First-principles data

In the lab, unstrained NaCl (NaCl structure, Fm-3m) shows a band gap of 8.5 eV (approximate value). Within DFT-r2SCAN, rocksalt NaCl (+1.5% biaxial strain in (001), no Poisson relaxation) is found to have a calculated electronic band gap of 5.87 eV. Within DFT-PBEsol, Ga2AlP3 in P3m1 is found to have a formation enthalpy of -0.46 eV per atom. NbW<sub>3</sub> in Pm-3m was studied in DFT-PBEsol, where its formation enthalpy equals 0.50 eV per atom. MgZnO2 in P4/mmm was studied in DFT-PBE (remark: doubtful: it includes the strain energy of another functional's geometry), where its alloy formation enthalpy from the Fm-3m parent compounds MgO and ZnO equals -6.722 meV atom⁻¹.